Calculated properties

When the (100) surface of MgSc2Ga2 (P4/mbm) (3.6 Å film) is calculated with r²SCAN (remark: doubtful), the electronic DOS in a window of about ±0.2 eV centered on the Fermi energy is 1.088 states/eV per atom.